First-principles data

formula	case	theory	remark	result
product complex of the gas-phase abstraction Ru(EtCp)(dmpd) + F → Ru(cyclo[C(CHCH3)CHCHCHCH])(dmpd) + HF	doublet; dmpd: 2,4-dimethylpentadienyl	ωB97X-D3(BJ)	-	S_rel (298 K, 1 bar, separated reactants as zero) -103.9 J/(mol K); net charge of the first reactant fragment from Hirshfeld population analysis 0.25 e; fragment spin population of reactant 1 1.00
fluorine incorporated in place of oxygen in the amorphous InGaZnO4 network	at an O site originally bonded to In at 2.06 Å, Zn at 2.16 Å, In at 2.21 Å, In at 2.24 Å	HSE06 (relaxed in HSE06)	a learned potential made the glass; not checked against measurements; one site in one model	Fermi level, counted upwards from the conduction band minimum, at which the ion takes two electrons and parts into a neutral O vacancy and a distant ion (charge +1) 0.23 eV
Mo(C6H6)2/Mo(321)	-	rev-vdW-DF2	this method missed its lab check on binding energies; an adsorbate's ring lies on the surface, and has nearly left its metal	harmonic free energy of adsorption at 10 Pa and 200 °C -4.16 eV; harmonic free energy of adsorption at 10 Pa and 300 °C -3.89 eV; harmonic free energy of adsorption at 10 Pa and 400 °C -3.63 eV
cassiterite (tin dioxide)	diffusion of interstitial ruthenium, path: the lowest for long-range travel, charge +2	PBEsol	a change of spin could lower the barrier; a rival form or path lies close; not checked against measurements	migration volume (positive if pressure raises the barrier) 2.3 Å³
amorphous TiSi2O6 network	one HCl molecule	r²SCAN+rVV10	not checked against measurements; a learned potential made the glass; for the intact gas, which may also react with the glass; in some cells counted from a lower form of the glass	energy barrier for permeation from the gas phase to the highest saddle point on the most favourable path through the glass, median across 5 simulation cells 1.37 eV; ZPE-corrected permeation barrier (highest point on the lowest-barrier path through the glass, relative to the free gas, median of 5 cells) 1.44 eV; activation energy for diffusion, from the most stable site to the top of the easiest path through the glass (median of 5 cells) 1.82 eV; activation energy for diffusion with ZPE correction (peak of the most favourable route through the glass, measured from the lowest-energy site, median across 5 cells) 1.84 eV
reaction Rh(acac)(cod)* → Rh(cyclo[CH2CH2CHCHCH2CHCHCH])(acac)* + H* on Rh(211) precovered with 7.3 CO per nm²	1.78 nm² cell, acac: acetylacetonate, cod: 1,5-cyclooctadiene	RPBE//rev-vdW-DF2	any barrier to entering the layer is left out	ETS relative to the gas-phase reactant 4.35 eV
amorphous In-Zn oxide (In:Zn = 1:2)	O atom (bonded to 2 In and 2 Zn; 2.47 Å from the defect) at interstitial H (charge -1; as H on metal; nearest metals Zn at 1.6 Å, In at 1.9 Å, Zn at 2.1 Å, Zn at 2.6 Å and Zn at 3.2 Å)	LAK on r²SCAN geometries	such values missed their lab check; a learned potential made the glass; usually not the lowest form at this charge; the sign means little, as η is near 1	¹⁷O quadrupole coupling constant (C_Q) -1.47 MHz
(10-10) face of GaN with one F adsorbed on each topmost Ga site and one H on each topmost N site	etch step *GaF + *NH + HCl(g) → *GaF-Cl + *NH-H (HCl splitting its H-Cl bond over GaF and NH), 0.99 nm² cell	transition-state theory on rev-vdW-DF2//r²SCAN+rVV10	not checked against measurements	decadic logarithm of the barrier-crossing frequency per vacant site in s⁻¹ from the gas at 1 Torr and 25 °C -22.4; decadic logarithm of the barrier-crossing frequency per vacant site in s⁻¹ from the gas at 1 Torr and 250 °C -11.9; decadic logarithm of the barrier-crossing frequency per vacant site in s⁻¹ from the gas at 1 Torr and 600 °C -6.2; common logarithm of the rate coefficient in s⁻¹ for crossing the barrier from the adsorbed state at 25 °C -19.6; common logarithm of the rate coefficient in s⁻¹ for crossing the barrier from the adsorbed state at 250 °C -6.4; common logarithm of the rate coefficient in s⁻¹ for crossing the barrier from the adsorbed state at 600 °C 0.7
prereaction complex for gas-phase formation of Ta(CH3)3(PH2)Cl and HCl from Ta(CH3)3Cl2 and PH3 by protonolysis	singlet	ωB97X-D3(BJ)	-	S_rel (298 K, 1 bar, separated reactants as zero) -158.2 J/(mol K); net charge of the first reactant fragment from Hirshfeld population analysis -0.23 e
H adatom on Pt(100)	-	RPBE	the same calculation in r2SCAN+rVV10 missed its lab check on barriers	minimum activation energy for surface diffusion by hopping 0.177 eV
clean TiN(100) surface	N atom (bonded to H, and to Ti of the surface) of intact adsorbed NH, coverage 0.86 per nm²	r²SCAN+rVV10	a bond of the surface opens	r(N-H) 1.01 Å; N–Ti bond length to the surface 1.71 Å; vertical position with respect to the top non-H surface atom prior to adsorption 2.2 Å
bare (0001)-oriented Ru	band of the Mo-O stretch of O bonded to Mo and Ru (one mode per cell) at the reacting site after the step MoO2Cl* → MoO2* + Cl* (earlier: MoO2Cl2 dissociates at its bond to Cl), 1.0 nm² cell	rev-vdW-DF2	not checked against measurements; the product may have lower forms	out-of-plane IR intensity per cell 0.1 km/mol
aqueous cleavage of the Ge-Ge bond of Ge(OGeH3)(GeH3)2-GeH3 (a cluster model of germanium under its native oxide) by OH⁻	3 further explicit waters, etchant at 1 mol/L, direct path with no adduct	LC-ωPBE-D3(BJ)/SMD//B3LYP-D4	this method missed its lab check; a structure keeps a stray imaginary mode	Gibbs free energy of the intermediate (bond cleaved, new group on the central atom) relative to the separated reactants at 25 °C 75.4 kJ/mol
N diffusion along the coincidence interface of Rh(111) with N-terminated wurtzite AlN(000-1)	matched at 4:3 surface cells, rotated by 30°, AlN strained by -0.1% and -0.1%	r2SCAN	this method missed its lab check; an idealized interface	ΔE_sub of N relative to the most stable N state there 0.00 eV; relative energy of interstitial N, referenced to the most stable N state there 0.24 eV
2×2-reconstructed GaN(0001) surface with N adatoms and H coverage	neutral P atom on N's site, 1.05 nm² cell	HSE06-D3(BJ)//r²SCAN+rVV10	r2SCAN+rVV10 missed its lab check	ΔE_seg(6→adatom), negative = favourable -2.20 eV; segregation energy from the sixth atomic layer to the second atomic layer, negative if favourable -3.19 eV; energy of the atom in the fourth layer relative to the sixth layer -0.25 eV
amorphous In-Ga-Zn oxide (In:Ga:Zn = 1:2:1)	In atom (bonded to 5 O; 3.75 Å from the defect) at an O vacancy (charge 0; the missing O was bonded to 2 In and 1 Ga; nearest metals Zn at 1.5 Å, Ga at 1.8 Å, In at 2.2 Å, In at 2.4 Å and In at 3.7 Å)	r2SCAN	such values missed their lab check, which had only other elements; a learned potential made the glass	¹¹⁵In nuclear quadrupole coupling constant (C_Q) -181 MHz; EFG asymmetry parameter η 0.34
reaction Zr(CH3)2Cp2* → Zr(CH3)Cp2* + CH3* on Si-terminated ZrSi2(021) (axes c < a < b)	-	rev-vdW-DF2	the saddle is mainly another motion than the bond's breaking	d(Zr–C) at the transition state for the bond being cleaved 2.70 Å; abs(ν_imag) at the TS, rigid slab 104 cm^-1; Bader charge on the adsorbate in the transition state (net) -0.69 e; ZPE difference between transition state and initial state -0.03 eV
amorphous 3:1:2 indium-gallium-zinc oxide	O atom (bonded to 3 In and 1 Zn; 3.31 Å from the defect) at an O vacancy with one H 2.3 Å away (charge -1; as H on metal; the missing O was bonded to 3 In and 1 Ga; the metals nearest to the vacant site are Ga at 1.8 Å, In at 2.1 Å, In at 2.3 Å, In at 2.7 Å and Zn at 3.0 Å)	r2SCAN	not checked against measurements; a learned potential made the glass; the structure isn't a minimum in HSE06; it may ionize in a larger cell; metals trap two of the electrons, and in HSE06 such forms are almost never as stable as charge +1; without the cell's charged background, about 0.2 eV higher per unit of positive charge; with the core hole its sign may differ	O 1s binding energy shift in the initial-state approximation, relative to the O mean in the pristine film -0.40 eV; initial-state O 1s core-level binding energy shift relative to the same atom in the defect-free structure -0.11 eV
one H atom captured in an O vacancy in a-InSiZnO_x (In:Si:Zn = 3:1:2)	mean over sites	HSE06 (relaxed in HSE06) + transition-state theory with r²SCAN prefactors	a learned potential made the glass; not checked against measurements	log10(k/s⁻¹) for the lowest-barrier M–H → hydroxyl conversion at 100 °C, q = +1 -0.1; log10(k/s⁻¹) for the lowest-barrier M–H → hydroxyl conversion at 250 °C, q = +1 3.7; log10(k/s⁻¹) for the lowest-barrier M–H → hydroxyl conversion at 400 °C, q = +1 5.9
bare (111)-oriented Ir	band of the skeletal bend at C bonded to Co, Ir and O (mixed with the Ir-C stretch of C bonded to Co, Ir and O; skeletal bend at Co bonded to six C and three Ir; the highest in wavenumber of 3 such; one mode per cell) at the reacting site after the step CoCp(CO)2 → Co(C5H5)(CO)* + CO*, 1.0 nm² cell	r²SCAN+rVV10	such values missed their lab check in r2SCAN+rVV10; the product may have lower forms	harmonic frequency 524 cm^-1
β-Si3N4(0001) with NH2 at 6.0 × 10¹⁴ cm⁻² and NH at 6.0 × 10¹⁴ cm⁻²	reaction N-GaMe2* + NH3 + NH3 → N-GaMe(NH2)* + CH4 + NH3 (co-reactant's ligand exchange; following N-H* + GaMe3 → N-GaMe2* + CH4; the grafted Ga is bonded to one N and one NH2 of the surface), 1.50 nm² cell	RPBE//r²SCAN+rVV10	r2SCAN+rVV10 missed its lab check on barriers	intrinsic activation energy (adsorbed state to transition state) 1.40 eV; ETS relative to the separated reactants 1.20 eV; transition-state energy relative to the adsorbed products 1.91 eV
Si-Br bond breaking on halogen-etched silicon with H2O as the attacking species (Si(SiH3)3-Br cluster, aq.)	6 further explicit waters, in pure water, associative path	ωB97M-V/C-PCM//B3LYP-D4	this method missed its lab check; no saddle was found, so a constrained structure stands in for it	relative Gibbs energy of TS1 (Si-O formation, 25 °C, separated reactants taken as zero) 29.5 kJ/mol
ferroelectric o-phase (Pca21) Hf0.5Zr0.5O2 (001) layer between two grounded O-terminated RuO2 (100) contacts	8 cation planes thick, ordered alloy, rutile RuO2 strained to fit the film, abrupt single-domain model, polarization counted from cubic fluorite, with 1 O added for each outermost cation at its top interface, at the top electrode	PBEsol on r²SCAN+rVV10 geometries	the same calculation in r2SCAN+rVV10 missed its lab check; carriers spilled into the film in r2SCAN+rVV10, so barriers and fields reflect a pinned band edge, not the interface; sensitive to spin; includes any change in the interface's bonding	change in electron Schottky barrier height on polarization reversal (P away from minus toward the electrode) -1.17 eV
Int2 (Si(GeH3)(OH)F-GeH3 + HF, Si–Ge cleavage, SiGe cluster model, aq.)	3 further explicit waters, etchant at 1 mol/L, associative path; at this point: with the bond broken and a new group on the center	ωB97M-V/SMD//B3LYP-D4	-	partial charge on the central Si from IAO population analysis 1.65 e; leaving Ge atom charge (IAO) -0.30 e